DFT results

Within r2SCAN+rVV10, the reaction O-[C3H9Si]* + MoCl5 → O-MoCl4* + [C3H9Si]Cl at a full inhibitor layer of (dimethylamino)trimethylsilane (bound by SiMe3(NMe2) + H* → SiC3H9* + C2H7N; 2.8 per nm²) on amorphous SiO$_{2}$ surface bearing 4.1 OH groups per nm² (1.45 nm² supercell) (remark: one patch of a glass that a learned potential made; the slab has a lower form) is found to have a TS bond length of the reacting Si–Cl pair of 3.61 angstrom, a TS bond length of the reacting Mo–O pair of 1.97 angstrom, a TS bond length of the reacting Si–O pair of 2.84 angstrom and a TS bond length of the reacting Mo–Cl pair of 2.33 angstrom.
Within DFT (PBEsol), C40 NbSi$_{2}$ (r2SCAN-relaxed structure) is found to have a ρλ along the a axis at constant λ of 20.2 ×10⁻¹⁶ Ω m², a product of bulk resistivity and electron mean free path for current along c, with constant mean free path of 19.4 ×10⁻¹⁶ Ω m² and a ρλ product (constant mean free path, from the direction-averaged conductivity) of 20.0 ×10⁻¹⁶ Ω m².
the surface reaction C$_{2}$H$_{2}$(ads) → CHC(ads) + H(ads) on Al/Ni-terminated NiAl(110) initially covered with 3.2 I adatoms per nm² (surface cell area 0.94 nm²) was studied in harmonic transition-state theory on rev-vdW-DF2 (remark: this method missed its lab check on clean surfaces' barriers; the barrier may be too high, as the path starts above the reactants' lowest state), where its log10 of the forward rate coefficient in s⁻¹ at 200 °C equals -1.4, its log10 of the forward rate coefficient in s⁻¹ at 300 °C equals 1.2, its log10 of the forward rate coefficient in s⁻¹ at 400 °C equals 3.0 and its log10 of the site-normalized backward rate constant in s⁻¹ at unit coverages, 300 °C equals 4.6.
Within r2SCAN meta-GGA, a Ga atom (bonded to 4 O; 3.25 Å from the defect) at interstitial H (charge -1; as H on metal; nearest metals Ga at 1.8 Å, In at 2.0 Å, Ga at 2.8 Å, Ga at 3.0 Å and Ga at 3.2 Å) in a-InGaZnO (In:Ga:Zn = 2:3:1) (remark: not checked against measurements; a learned potential made the glass; usually not the lowest form at this charge; without the cell's charged background, about 0.2 eV higher per unit of positive charge; with the core hole its sign may differ) is found to have an initial-state Ga 1s binding energy relative to the average for gallium in the defect-free film of -0.30 eV and an initial-state Ga 1s core-level binding energy shift relative to the same atom in the defect-free structure of -0.06 eV.
Within r2SCAN ΔSCF on r2SCAN+rVV10 geometries, a C atom (bonded to 3 F and C; C-F 1.33 to 1.37 Å, C-C 1.50 Å) of intact adsorbed hexafluoroacetylacetone (enol) on pristine ruthenium (0001) substrate (surface coverage 0.99 nm⁻²) (remark: its lab check passed, but had no case like this) is found to have a C 1s core-electron binding energy (CEBE) from E$_{F}$ on a scale anchored to one measured line of 291.65 eV.
A Ga atom (bonded to 4 O; 3.38 Å from the defect) at an O vacancy holding two H (charge +2; as one H on metal and a hydroxyl; the missing O was bonded to 1 In and 2 Ga; nearest metals Ga at 1.7 Å, Ga at 2.2 Å, In at 2.4 Å, In at 3.2 Å and Ga at 3.4 Å) in amorphous oxide of In and Ga in the atomic ratio 3:1 was studied in r2SCAN meta-GGA (remark: such values missed their lab check; a learned potential made the glass; includes a lasting rearrangement of the glass), where its ⁷¹Ga C_Q equals 22.4 MHz and its asymmetry parameter of the nuclear quadrupole interaction equals 0.58.
The reaction O(surface) + F2(g) → 2 F(surface) + 1/2 O2(g) on initially bare α-MoO$_{3}$(010) with 10.8 × 10¹⁴ O atoms/cm² each replaced by 2 F (1.29 nm² surface cell) was studied in r2SCAN+rVV10 (remark: not checked against measurements; a rebuilt layer, which a real surface needn't reach; the slab may be too thin), where its avg. reaction energy, zero to current coverage equals -3.64 eV.
Within HSE06 on r2SCAN geometries, an O atom (bonded to 1 In, 1 Ga and 2 Zn; 3.90 Å from the defect) at interstitial H (charge -1; as H on metal; nearest metals Zn at 1.8 Å, In at 2.0 Å, In at 2.4 Å, Ga at 2.7 Å and Ga at 2.7 Å) in amorphous InGaZnO$_{4}$ cooled from the melt at 3 K/ps (remark: such values missed their lab check; a learned potential made the glass; usually not the lowest form at this charge) is found to have a C_Q(¹⁷O) of 1.99 MHz.